Calculated properties

| crystal | case | functional | remark | result |
|---|---|---|---|---|
| initially bare Si(100), with buckled dimers (p(2×2)), then modified (added HBr: 5.1 per nm²) | recoil ejection of SiH2 from the surface, kick along the outward normal to the group SiH2 as a whole, which has 2 Si-Si bonds to the surface and whose Si lies 2.05 Å below the highest atom, 1.18 nm² cell at 0 K, one trajectory after a recoil of 6.18 eV | r2SCAN molecular dynamics | - | height gain of the SiH2 after 8.63 fs 0.53 Å; height gain of the SiH2 after 18.73 fs 1.05 Å; height gain of the SiH2 after 31.42 fs 1.55 Å; height gain of the SiH2 after 48.87 fs 2.01 Å; height gain of the SiH2 after 75.27 fs 2.50 Å; height gain of the SiH2 after 106.07 fs 3.02 Å |
| amorphous oxide of In and Ga in the atomic ratio 1:5 | O atom (bonded to 1 In and 2 Ga; 2.63 Å from the defect) at interstitial H (charge -1; as H on metal; nearest metals In at 1.8 Å, In at 2.0 Å, Ga at 2.8 Å, Ga at 2.8 Å and In at 3.2 Å) | HSE06 on r2SCAN geometries | such values missed their lab check; a learned potential made the glass; usually not the lowest form at this charge; includes a lasting rearrangement of the glass | nuclear quadrupole coupling constant C_Q of ¹⁷O 5.83 MHz |
| reaction Ru(C6H6)* + O* → Ru(cyclo[CCHCHCHCHCH])* + OH* on Ru(10-15) | - | harmonic transition-state theory on optB88-vdW//rev-vdW-DF2 | the same calculation in rev-vdW-DF2 missed its lab check on barriers; an adsorbate's ring lies on the surface, and has nearly left its metal | 300 °C reverse rate constant per site at unit coverages, log10(k/s⁻¹) 1.3 |
| F diffusion along the Ir Σ5(001) twist GB (fcc) | - | DFT (r2SCAN) | this method missed its lab check | Q along [310] (formation + migration) 2.22 eV; Q along [-130] (formation + migration) 2.23 eV; activation energy in the easiest direction minus the bulk value -0.72 eV; effective boundary activation energy with segregation, Q_gb + E_seg, minus the bulk activation energy (lowest-Q direction) -2.31 eV |
| gallium silicate model compound Si(OH)3-OGa(OH)2(H2O) undergoing H3PO4-facilitated Si–O hydrolysis in water | microsolvated by 3 extra waters, 1 mol/L etchant, associative route | ωB97M-V/C-PCM//B3LYP-D4 | this method missed its lab check; the change with temperature is unreliable; B3LYP-D4 and ωB97M-V disagree, so the saddle may be misplaced; the metal has fewer neighbors than in many solids, so may react far more easily than its film; the metal may hold too few waters; forms with a further bridge, which can be much lower, were left out | log10(k_Eyring/s⁻¹) per bond at 80 °C with 1 mol/L etchant 3.4; log10(k_Eyring/s⁻¹) per bond at 160 °C with 1 mol/L etchant 2.8 |
| amorphous oxide of Ga and Zn in the atomic ratio 1:2 | Zn atom (bonded to 4 O at 1.97 to 2.06 Å), defect-free quenched configuration #3 | r2SCAN with semicore states | such values missed their lab check; a learned potential made the glass | nuclear quadrupole coupling constant C_Q of ⁶⁷Zn 18.8 MHz |
| individual Zn atom on the (110) surface of Al | - | transition-state theory on r2SCAN+rVV10 | this method missed its lab check on barriers | hop frequency per pathway in the second easiest direction at 25 °C 0.54 s⁻¹; hop frequency per pathway in the second easiest direction at 100 °C 200 s⁻¹; hop frequency per pathway in the second easiest direction at 250 °C 180000 s⁻¹; hop frequency per pathway in the second easiest direction at 400 °C 7.5e+06 s⁻¹ |
| N DB with three Ga back bonds near the HfO2/(0001) GaN interface | 1.2 Å into the GaN from interface 2, the N face, (000-1), of GaN against HfO2, total charge 0, reaction: N-H → bare N + H on a nearby anion | r2SCAN + harmonic transition-state theory | one path at one site in one model; only H's modes are counted; no tunnelling; not checked against measurements | hydrogen-to-deuterium isotope effect on the forward reaction rate at 125 °C 4.2; hydrogen-to-deuterium isotope effect on the forward reaction rate at 400 °C 2.4; reverse-rate isotope ratio, H over D, at T = 125 °C 3.9; reverse-rate isotope ratio, H over D, at T = 400 °C 2.5 |